DFT results

Zr6Ga2P (space group P-62m) by DFT-HSE06 -> K0 128 GPa
nickel titanium (TiNi) (space group No. 71) by vdW-DF2 -> DOS within ~0.4 eV of EF 1.167 states/eV per atom
InPt3 (space group No. 139), (100) face, 8.1 Å film by PET-OMat-S (machine-learned potential) -> γ_surf 1.3 J/m^2
Zn4Cd3O7 (space group No. 160), neutral Zn-site vacancy (VZn) (site 3 of 4), 42-atom cell by DFT-r2SCAN -> cell spin magnetic moment 1.994 μB, maximum site-projected spin moment 0.341 μB